Computed values

Within HSE, Zn2SnSe4 [I-42m] is found to have a lattice parameter a of 5.729 Å, a unit-cell parameter c of 11.20 Å, a density ρ of 5.109 g cm⁻³, an average nearest-neighbor distance ⟨d$_{NN}$⟩ of 2.489 Å and a mean interatomic distance between selenium and its 3 nearest neighbouring atoms of 2.502 Å.